MgZnO2 (Pmc2₁) with 6.25% Mo substitution for Mg (1.3×10²¹ cm⁻³), ordered alloy, periodic array of neutral dopants, at the undoped r2SCAN lattice, site symmetry 1, no spin-orbit coupling by r2SCAN meta-GGA (remark: not checked against measurements; another form is close in energy, and other methods may prefer it) => band velocity at the Fermi surface normalized to the undoped band's (corrected for the dopant array's band folding) 0.90, unfolded spectral weight at the Fermi wave vector k_F 88 %, Mo band character at E_F 9.9 %, replaced-atom character of the undoped band at the Fermi surface 0.6 %
HfS2 (P-3m1) with 2.08% of the S sites occupied by Cl (6.2×10²⁰ cm⁻³), ordered uncharged dopants in a bulk layered crystal, r2SCAN+rVV10-optimized lattice of the undoped material, spin-orbit effects ignored by LAK on r2SCAN+rVV10 geometries (remark: not checked against measurements) => band velocity at the Fermi surface normalized to the undoped band's (corrected for the dopant array's band folding) 0.96, unfolded spectral weight at the Fermi wave vector k_F 86 %, Cl band character at E_F 0.3 %, replaced-atom character of the undoped band at the Fermi surface 0.4 %
GaSb (space group F-43m) doped with Si to 1.1×10²¹ cm⁻³ (6.25% substitution of Sb), without spin-orbit coupling, r2SCAN+rVV10 cell size and shape kept as before doping, periodically spaced neutral dopants by TASK on r2SCAN geometries (remark: not checked against measurements) => band velocity at the Fermi surface normalized to the undoped band's (corrected for the dopant array's band folding) 0.99, unfolded spectral weight at the Fermi wave vector k_F 99 %, Si band character at E_F 2.8 %, replaced-atom character of the undoped band at the Fermi surface 4.8 %
F-43m CdTe host with nitrogen incorporated at 6.25% of the tellurium lattice positions (9.0×10²⁰ cm⁻³), without spin-orbit coupling, r2SCAN+rVV10 cell size and shape kept as before doping, periodically spaced neutral dopants by r2SCAN meta-GGA (remark: not checked against measurements) => band velocity at the Fermi surface normalized to the undoped band's (corrected for the dopant array's band folding) 0.91, unfolded spectral weight at the Fermi wave vector k_F 90 %, N band character at E_F 3.1 %, replaced-atom character of the undoped band at the Fermi surface 5.2 %
F-43m GaAs host with antimony incorporated at 3.12% of the arsenic lattice positions (6.9×10²⁰ cm⁻³), periodically repeated neutral dopants, lattice constants fixed at the undoped r2SCAN values, no SOC by TASK on r2SCAN geometries (remark: not checked against measurements) => CB group velocity divided by that of the pristine host, corrected for supercell folding and taken at the level one electron per impurity atom would reach 1, spectral weight of the unfolded conduction band at the hypothetical E_F for n = N_dopant 97 %, projection of the conduction band onto Sb atoms at the Fermi energy for one electron per dopant atom 0.9 %, host CB weight on the substitution site before doping (at E_F for one electron per dopant) 1.2 %
F-43m InAs host with calcium incorporated at 1.56% of the indium lattice positions (2.8×10²⁰ cm⁻³), without spin-orbit coupling, r2SCAN+rVV10 cell size and shape kept as before doping, periodically spaced neutral dopants by TASK on r2SCAN geometries (remark: not checked against measurements) => band velocity at the Fermi surface normalized to the undoped band's (corrected for the dopant array's band folding) 0.89, unfolded spectral weight at the Fermi wave vector k_F 93 %, Ca band character at E_F 1.3 %, replaced-atom character of the undoped band at the Fermi surface 0.4 %
2H polytype of WS2 (P63/mmc) with iodine replacing 6.25% of the sulfur (2.3×10²¹ dopant atoms per cm³), ordered uncharged dopants in a bulk layered crystal, r2SCAN+rVV10-optimized lattice of the undoped material, spin-orbit effects ignored by LAK on r2SCAN+rVV10 geometries (remark: not checked against measurements) => band velocity at the Fermi surface normalized to the undoped band's (corrected for the dopant array's band folding) 1.1, unfolded spectral weight at the Fermi wave vector k_F 80 %, I band character at E_F 6.2 %, replaced-atom character of the undoped band at the Fermi surface 2.6 %
P6_3mc ZnO with a substitutional Sr_Zn concentration of 5.9×10²⁰ cm⁻³ (1.39% of Zn sites), periodically repeated neutral dopants, lattice constants fixed at the undoped r2SCAN values, no SOC by TASK on r2SCAN geometries (remark: not checked against measurements) => CB group velocity divided by that of the pristine host, corrected for supercell folding and taken at the level one electron per impurity atom would reach 1, spectral weight of the unfolded conduction band at the hypothetical E_F for n = N_dopant 97 %, projection of the conduction band onto Sr atoms at the Fermi energy for one electron per dopant atom 0.2 %, host CB weight on the substitution site before doping (at E_F for one electron per dopant) 0.7 %
AlP (space group F-43m) doped with Mg to 1.5×10²¹ cm⁻³ (6.25% substitution of Al), periodically repeated neutral dopants, lattice constants fixed at the undoped r2SCAN values, no SOC by TASK on r2SCAN geometries (remark: not checked against measurements) => band velocity at the Fermi surface normalized to the undoped band's (corrected for the dopant array's band folding) 0.90, unfolded spectral weight at the Fermi wave vector k_F 72 %, Mg band character at E_F 1.5 %, replaced-atom character of the undoped band at the Fermi surface 1.0 %
Sb-doped InGaZnO4 (R3m, 6.25% of Ga sites, 7.7×10²⁰ cm⁻³), Ga and Zn in different layers, q = 0 dopant with periodic images, r2SCAN lattice of the undoped host, site point group 3m, no SOC by r2SCAN meta-GGA (remark: not checked against measurements; another form is close in energy, and other methods may prefer it) => CB group velocity divided by that of the pristine host, corrected for supercell folding and taken at the level one electron per impurity atom would reach 0.90, spectral weight of the unfolded conduction band at the hypothetical E_F for n = N_dopant 76 %, projection of the conduction band onto Sb atoms at the Fermi energy for one electron per dopant atom 4.0 %, host CB weight on the substitution site before doping (at E_F for one electron per dopant) 1.0 %
InAlP2 (P-4m2) with Te on 6.25% of the P sites (1.4×10²¹ cm⁻³), ordered alloy, periodic array of neutral dopants, at the undoped r2SCAN lattice, no spin-orbit coupling by HSE06 on r2SCAN geometries (remark: not checked against measurements) => band velocity at the Fermi surface normalized to the undoped band's (corrected for the dopant array's band folding) 1.07, unfolded spectral weight at the Fermi wave vector k_F 90 %, Te band character at E_F 3.5 %, replaced-atom character of the undoped band at the Fermi surface 2.2 %
GaAlAs2 (P-4m2) with Mg on 6.25% of the Al sites (6.8×10²⁰ cm⁻³), ordered alloy, periodic array of neutral dopants, at the undoped r2SCAN lattice, no spin-orbit coupling by TASK on r2SCAN geometries (remark: not checked against measurements) => band velocity at the Fermi surface normalized to the undoped band's (corrected for the dopant array's band folding) 0.95, unfolded spectral weight at the Fermi wave vector k_F 93 %, Mg band character at E_F 0.6 %, replaced-atom character of the undoped band at the Fermi surface 0.5 %
GaAlAs2 (P-4m2) with Zn on 12.5% of the Ga sites (1.4×10²¹ cm⁻³), ordered alloy, periodic array of neutral dopants, at the undoped r2SCAN lattice, no spin-orbit coupling by LAK on r2SCAN geometries (remark: not checked against measurements) => band velocity at the Fermi surface normalized to the undoped band's (corrected for the dopant array's band folding) 0.99, unfolded spectral weight at the Fermi wave vector k_F 83 %, Zn band character at E_F 5.6 %, replaced-atom character of the undoped band at the Fermi surface 2.0 %
SnO2:Se (P42/mnm, 1.04% of O sites, [Se] = 5.7×10²⁰ cm⁻³), periodic charge-neutral dopants, lattice of the undoped crystal from r2SCAN, site point group m, no spin-orbit coupling by LAK on r2SCAN geometries (remark: not checked against measurements; another form is close in energy, and other methods may prefer it) => CB group velocity divided by that of the pristine host, corrected for supercell folding and taken at the level one electron per impurity atom would reach 0.99, spectral weight of the unfolded conduction band at the hypothetical E_F for n = N_dopant 98 %, projection of the conduction band onto Se atoms at the Fermi energy for one electron per dopant atom 0.8 %, host CB weight on the substitution site before doping (at E_F for one electron per dopant) 0.4 %
Be-doped GaAlAs2 (P-4m2, 1.4×10²¹ cm⁻³, 12.5% of Al sites substituted), atomically ordered alloy, neutral dopants on a regular lattice, r2SCAN cell of the dopant-free crystal, SOC off by HSE06 on r2SCAN geometries (remark: not checked against measurements) => band velocity at the Fermi surface normalized to the undoped band's (corrected for the dopant array's band folding) 1.02, unfolded spectral weight at the Fermi wave vector k_F 96 %, Be band character at E_F 1.9 %, replaced-atom character of the undoped band at the Fermi surface 1.1 %
F-43m GaAs host with thallium incorporated at 3.12% of the gallium lattice positions (6.9×10²⁰ cm⁻³), periodically repeated neutral dopants, lattice constants fixed at the undoped r2SCAN values, no SOC by r2SCAN meta-GGA (remark: not checked against measurements) => CB group velocity divided by that of the pristine host, corrected for supercell folding and taken at the level one electron per impurity atom would reach 1, spectral weight of the unfolded conduction band at the hypothetical E_F for n = N_dopant 98 %, projection of the conduction band onto Tl atoms at the Fermi energy for one electron per dopant atom 3.2 %, host CB weight on the substitution site before doping (at E_F for one electron per dopant) 1.9 %
BAs (F-43m) with Si on 6.25% of the B sites (2.3×10²¹ cm⁻³), periodic array of neutral dopants, at the undoped r2SCAN lattice, no spin-orbit coupling by r2SCAN meta-GGA (remark: not checked against measurements) => band velocity at the Fermi surface normalized to the undoped band's (corrected for the dopant array's band folding) 0.99, unfolded spectral weight at the Fermi wave vector k_F 97 %, Si band character at E_F 6.6 %, replaced-atom character of the undoped band at the Fermi surface 2.8 %
GaP (F-43m) with Zn on 6.25% of the Ga sites (1.5×10²¹ cm⁻³), periodic array of neutral dopants, at the undoped r2SCAN lattice, no spin-orbit coupling by HSE06 on r2SCAN geometries (remark: not checked against measurements) => band velocity at the Fermi surface normalized to the undoped band's (corrected for the dopant array's band folding) 1, unfolded spectral weight at the Fermi wave vector k_F 88 %, Zn band character at E_F 4.0 %, replaced-atom character of the undoped band at the Fermi surface 1.8 %
Ge (Fd-3m) with Zn on 0.781% of the Ge sites (3.4×10²⁰ cm⁻³), periodic array of neutral dopants, at the undoped r2SCAN lattice, no spin-orbit coupling, conduction band edge taken at L by LAK on r2SCAN geometries (remark: not checked against measurements; the mass is rough, as the band is strongly mixed) => band velocity at the Fermi surface normalized to the undoped band's (corrected for the dopant array's band folding) 0.93
R3m InGaZnO4 with 25% of the Zn atoms replaced by Sb (3.1×10²¹ cm⁻³), crystal with Ga and Zn in separate layers, ordered array of neutral dopants, lattice fixed at undoped r2SCAN, site symmetry 1, no SOC by LAK on r2SCAN geometries (remark: not checked against measurements; the host is distorted throughout the cell; another form is close in energy, and other methods may prefer it) => band velocity at the Fermi surface normalized to the undoped band's (corrected for the dopant array's band folding) 0.83, unfolded spectral weight at the Fermi wave vector k_F 75 %, Sb band character at E_F 8.1 %, replaced-atom character of the undoped band at the Fermi surface 2.0 %
F-43m GaP host with silicon incorporated at 1.56% of the gallium lattice positions (3.9×10²⁰ cm⁻³), periodically repeated neutral dopants, lattice constants fixed at the undoped r2SCAN values, no SOC by LAK on r2SCAN geometries (remark: not checked against measurements) => band velocity at the Fermi surface normalized to the undoped band's (corrected for the dopant array's band folding) 0.94, unfolded spectral weight at the Fermi wave vector k_F 81 %, Si band character at E_F 4.7 %, replaced-atom character of the undoped band at the Fermi surface 1.0 %
InAlP2 in the P-4m2 structure with 6.25% substitution of Al by Be (6.8×10²⁰ cm⁻³), atomically ordered alloy, neutral dopants on a regular lattice, r2SCAN cell of the dopant-free crystal, SOC off by r2SCAN meta-GGA (remark: not checked against measurements) => band velocity at the Fermi surface normalized to the undoped band's (corrected for the dopant array's band folding) 0.98, unfolded spectral weight at the Fermi wave vector k_F 97 %, Be band character at E_F 0.6 %, replaced-atom character of the undoped band at the Fermi surface 0.3 %
BP (F-43m) with Si on 6.25% of the P sites (2.7×10²¹ cm⁻³), periodic array of neutral dopants, at the undoped r2SCAN lattice, no spin-orbit coupling by r2SCAN meta-GGA (remark: not checked against measurements) => band velocity at the Fermi surface normalized to the undoped band's (corrected for the dopant array's band folding) 0.97, unfolded spectral weight at the Fermi wave vector k_F 82 %, Si band character at E_F 7.3 %, replaced-atom character of the undoped band at the Fermi surface 3.6 %
P6_3mc ZnO with a substitutional P_Zn concentration of 5.9×10²⁰ cm⁻³ (1.39% of Zn sites), neutral impurities periodically arranged on sites of 3m symmetry, undoped crystal's r2SCAN cell dimensions, no spin-orbit interaction by r2SCAN meta-GGA (remark: not checked against measurements) => band velocity at the Fermi surface normalized to the undoped band's (corrected for the dopant array's band folding) 0.99, unfolded spectral weight at the Fermi wave vector k_F 94 %, P band character at E_F 0.4 %, replaced-atom character of the undoped band at the Fermi surface 0.6 %
F-43m GaP host with cadmium incorporated at 3.12% of the gallium lattice positions (7.7×10²⁰ cm⁻³), periodically repeated neutral dopants, lattice constants fixed at the undoped r2SCAN values, no SOC by HSE06 on r2SCAN geometries (remark: not checked against measurements) => band velocity at the Fermi surface normalized to the undoped band's (corrected for the dopant array's band folding) 0.97, unfolded spectral weight at the Fermi wave vector k_F 84 %, Cd band character at E_F 4.2 %, replaced-atom character of the undoped band at the Fermi surface 0.8 %
Cl-doped anatase TiO2 (I41/amd) with 1.56% of the O sites substituted (9.1×10²⁰ cm⁻³), periodic charge-neutral dopants, lattice of the undoped crystal from r2SCAN, site point group m, no spin-orbit coupling by TASK on r2SCAN geometries (remark: not checked against measurements; another form is close in energy, and other methods may prefer it) => band velocity at the Fermi surface normalized to the undoped band's (corrected for the dopant array's band folding) 0.94, unfolded spectral weight at the Fermi wave vector k_F 92 %, Cl band character at E_F 0.1 %, replaced-atom character of the undoped band at the Fermi surface 0.0 %
heavily aluminum-doped GaN (P63mc, 6.25% of the gallium replaced, 2.7×10²¹ dopant atoms/cm³), periodically repeated neutral dopants, lattice constants fixed at the undoped r2SCAN values, no SOC by LAK on r2SCAN geometries (remark: not checked against measurements) => CB group velocity divided by that of the pristine host, corrected for supercell folding and taken at the level one electron per impurity atom would reach 0.99, spectral weight of the unfolded conduction band at the hypothetical E_F for n = N_dopant 99 %, projection of the conduction band onto Al atoms at the Fermi energy for one electron per dopant atom 0.8 %, host CB weight on the substitution site before doping (at E_F for one electron per dopant) 2.3 %
Zn2SnO4 (P4122), with 25% of Sn replaced by Ge (3.1 × 10^21 cm^-3), periodically repeated neutral dopants, lattice constants fixed at the undoped r2SCAN values, no SOC by LAK on r2SCAN geometries (remark: not checked against measurements) => CB group velocity divided by that of the pristine host, corrected for supercell folding and taken at the level one electron per impurity atom would reach 1, spectral weight of the unfolded conduction band at the hypothetical E_F for n = N_dopant 98 %, projection of the conduction band onto Ge atoms at the Fermi energy for one electron per dopant atom 4.9 %, host CB weight on the substitution site before doping (at E_F for one electron per dopant) 5.7 %
InSb (F-43m) with As on 3.12% of the Sb sites (4.5×10²⁰ cm⁻³), periodic array of neutral dopants, at the undoped r2SCAN+rVV10 lattice, no spin-orbit coupling by r2SCAN meta-GGA (remark: not checked against measurements) => CB group velocity divided by that of the pristine host, corrected for supercell folding and taken at the level one electron per impurity atom would reach 0.99, spectral weight of the unfolded conduction band at the hypothetical E_F for n = N_dopant 98 %, projection of the conduction band onto As atoms at the Fermi energy for one electron per dopant atom 2.2 %, host CB weight on the substitution site before doping (at E_F for one electron per dopant) 1.4 %
BP (space group F-43m) doped with Ge to 1.3×10²¹ cm⁻³ (3.12% substitution of B), periodically repeated neutral dopants, lattice constants fixed at the undoped r2SCAN values, no SOC by HSE06 on r2SCAN geometries (remark: not checked against measurements) => band velocity at the Fermi surface normalized to the undoped band's (corrected for the dopant array's band folding) 1.02, unfolded spectral weight at the Fermi wave vector k_F 78 %, Ge band character at E_F 6.7 %, replaced-atom character of the undoped band at the Fermi surface 1.2 %